DFT (PBEsol) predicts that the band of the bend of SiH bonded to three Si (4 modes per cell) at the reacting site before the step GeH3* → GeH* + H2(g) (at two bonded surface atoms (Si-GeH3 and Si-H)) on otherwise hydrogen-covered silicon (110) face (A<sub>cell</sub> = 1.3 nm²) (remark: not checked against measurements) has an infrared intensity (per cell, field normal to the surface) of 0.9 km/mol.